Simulation summary

epsilon-niobium nitride in P6_3/mmc
functional: r2SCAN meta-GGA
ρ: 8.17 g cm⁻³
decomposition energy ΔE_d (compound minus competing phases): 246 meV per atom
cohesive energy E_c: 6.70 eV atom⁻¹
total DOS at the Fermi energy: 0.65 per eV per atom
observed: NbN (B1 (NaCl), Fm-3m): density 8.43 g/cm³; NbN (phase not stated): cohesive energy 347 kcal/mol, or 7.52 eV per atom

RuSbO4 in I41md
functional: r2SCAN meta-GGA
ρ: 7.04 g cm⁻³
decomposition energy ΔE_d (compound minus competing phases): -8 meV per atom
cohesive energy E_c: 4.72 eV atom⁻¹

RhAs2 in P-1
functional: r2SCAN+D4
ρ: 7.67 g cm⁻³
decomposition energy ΔE_d (compound minus competing phases): 336 meV per atom
total DOS at the Fermi energy: 0.17 per eV per atom
observed: RhAs2 (arsenopyrite, P21/c): density 8.15 g/cm³ (298 K)

La4ON2 in R-3m
functional: DFT (PBEsol)
ρ: 6.95 g cm⁻³
decomposition energy ΔE_d (compound minus competing phases): 12 meV per atom
total DOS at the Fermi energy: 0.67 per eV per atom

Mn7F16 in R-3
functional: r2SCAN meta-GGA
ρ: 3.67 g cm⁻³
decomposition energy ΔE_d (compound minus competing phases): 27 meV per atom
cohesive energy E_c: 4.45 eV atom⁻¹

Mn3Co8Si5 in Pm-3m
functional: r2SCAN meta-GGA
ρ: 7.47 g cm⁻³
decomposition energy ΔE_d (compound minus competing phases): 5 meV per atom
cohesive energy E_c: 4.89 eV atom⁻¹
total DOS at the Fermi energy: 0.19 per eV per atom

Sr2ZrSe4 in Pbam
functional: r2SCAN+rVV10
ρ: 4.91 g cm⁻³
cohesive energy E_c: 4.96 eV atom⁻¹

ruthenium tetraboride (RuB4) in Pmmn
functional: r2SCAN meta-GGA
ρ: 5.93 g cm⁻³
decomposition energy ΔE_d (compound minus competing phases): 98 meV per atom
cohesive energy E_c: 6.28 eV atom⁻¹
total DOS at the Fermi energy: 0.05 per eV per atom

K2Cu5Te5 in Cmcm
functional: r2SCAN+rVV10
ρ: 5.70 g cm⁻³
decomposition energy ΔE_d (compound minus competing phases): -2 meV per atom
cohesive energy E_c: 3.34 eV atom⁻¹
total DOS at the Fermi energy: 0.19 per eV per atom

Bi8Se9 in R-3m
functional: r2SCAN+rVV10
ρ: 7.82 g cm⁻³
decomposition energy ΔE_d (compound minus competing phases): 4 meV per atom
cohesive energy E_c: 3.01 eV atom⁻¹
total DOS at the Fermi energy: 0.04 per eV per atom

RaSrTi2O6 in I4mm
functional: r2SCAN meta-GGA
ρ: 6.51 g cm⁻³
decomposition energy ΔE_d (compound minus competing phases): 28 meV per atom
cohesive energy E_c: 6.31 eV atom⁻¹

Y3InO6 in Pnnm
functional: r2SCAN meta-GGA
ρ: 6.29 g cm⁻³
decomposition energy ΔE_d (compound minus competing phases): 81 meV per atom
cohesive energy E_c: 6.47 eV atom⁻¹

CaMgZnAs2 in P3m1
functional: r2SCAN+rVV10
ρ: 4.28 g cm⁻³
decomposition energy ΔE_d (compound minus competing phases): -1 meV per atom
cohesive energy E_c: 3.34 eV atom⁻¹

Fe2TiAl in Fm-3m
functional: r2SCAN meta-GGA
ρ: 6.26 g cm⁻³
decomposition energy ΔE_d (compound minus competing phases): 40 meV per atom
total DOS at the Fermi energy: 0.57 per eV per atom

half-Heusler NbCoSb
functional: DFT (PBEsol)
ρ: 8.84 g cm⁻³
decomposition energy ΔE_d (compound minus competing phases): 146 meV per atom
total DOS at the Fermi energy: 1.39 per eV per atom
observed: density 8.866 g/cm³ (half-Heusler, polycrystal, from lattice constant, hot pressed at 1100 C, X-ray density)

ScNi3Si2 in C2/m
functional: r2SCAN meta-GGA
ρ: 5.90 g cm⁻³
decomposition energy ΔE_d (compound minus competing phases): 7 meV per atom
cohesive energy E_c: 5.31 eV atom⁻¹
total DOS at the Fermi energy: 0.50 per eV per atom

BeIn2O4 in Pnma
functional: r2SCAN meta-GGA
ρ: 6.09 g cm⁻³
decomposition energy ΔE_d (compound minus competing phases): 53 meV per atom
cohesive energy E_c: 4.97 eV atom⁻¹

Ag2CdSiTe3Se in Cm
functional: r2SCAN+rVV10
ρ: 5.77 g cm⁻³
decomposition energy ΔE_d (compound minus competing phases): 41 meV per atom
cohesive energy E_c: 3.07 eV atom⁻¹

Ti3MnCo4 in R-3m
functional: r2SCAN meta-GGA
ρ: 6.97 g cm⁻³
decomposition energy ΔE_d (compound minus competing phases): -5 meV per atom
cohesive energy E_c: 4.93 eV atom⁻¹
total DOS at the Fermi energy: 0.40 per eV per atom

barium polonide (BaPo) in Fm-3m
functional: r2SCAN meta-GGA
ρ: 6.16 g cm⁻³
decomposition energy ΔE_d (compound minus competing phases): -281 meV per atom
cohesive energy E_c: 3.99 eV atom⁻¹
observed: density 6.3 g/cm³ (halite type)

Hf3AlO in Cmcm
functional: r2SCAN meta-GGA
ρ: 11.66 g cm⁻³
decomposition energy ΔE_d (compound minus competing phases): 54 meV per atom
cohesive energy E_c: 6.41 eV atom⁻¹
total DOS at the Fermi energy: 0.47 per eV per atom

La2C in R-3m, no spin
functional: rev-vdW-DF2
ρ: 5.94 g cm⁻³
total DOS at the Fermi energy: 0.662 per eV per atom

Pt2Se3 in C2/m
functional: r2SCAN meta-GGA
ρ: 9.69 g cm⁻³
decomposition energy ΔE_d (compound minus competing phases): 144 meV per atom
cohesive energy E_c: 4.08 eV atom⁻¹
total DOS at the Fermi energy: 0.24 per eV per atom

Mn8Co in I4/mmm
functional: r2SCAN meta-GGA
ρ: 6.52 g cm⁻³
decomposition energy ΔE_d (compound minus competing phases): 35 meV per atom
cohesive energy E_c: 3.43 eV atom⁻¹
total DOS at the Fermi energy: 0.72 per eV per atom

β-lithium stannate
functional: r2SCAN meta-GGA
ρ: 5.03 g cm⁻³
decomposition energy ΔE_d (compound minus competing phases): -45 meV per atom
cohesive energy E_c: 4.55 eV atom⁻¹
observed: density 4.98 g/cm³ (β, single crystal, X-ray density, X-ray diffraction)

ScNbN2 in P6_3/mmc
functional: r2SCAN meta-GGA
ρ: 6.38 g cm⁻³
decomposition energy ΔE_d (compound minus competing phases): -107 meV per atom
cohesive energy E_c: 6.87 eV atom⁻¹

YPd in Cmcm
functional: r2SCAN meta-GGA
ρ: 7.26 g cm⁻³
decomposition energy ΔE_d (compound minus competing phases): -61 meV per atom
cohesive energy E_c: 5.04 eV atom⁻¹
total DOS at the Fermi energy: 0.65 per eV per atom

Hf2ZrN4 in Cmcm
functional: r2SCAN+rVV10
ρ: 10.05 g cm⁻³
decomposition energy ΔE_d (compound minus competing phases): -9 meV per atom
cohesive energy E_c: 7.44 eV atom⁻¹

YPtGe in Pnma
functional: r2SCAN meta-GGA
ρ: 10.19 g cm⁻³
decomposition energy ΔE_d (compound minus competing phases): -82 meV per atom
cohesive energy E_c: 5.79 eV atom⁻¹
total DOS at the Fermi energy: 0.39 per eV per atom

VWO4 in C2/m
functional: r2SCAN+U
ρ: 6.49 g cm⁻³
decomposition energy ΔE_d (compound minus competing phases): 75 meV per atom

Li3Mn2(P2O7)2 in P1
functional: r2SCAN meta-GGA
ρ: 2.96 g cm⁻³
decomposition energy ΔE_d (compound minus competing phases): 12 meV per atom
cohesive energy E_c: 5.21 eV atom⁻¹

HgSb2 in P1, no spin
functional: r2SCAN+rVV10
ρ: 7.74 g cm⁻³
cohesive energy E_c: 2.05 eV atom⁻¹
total DOS at the Fermi energy: 0.008 per eV per atom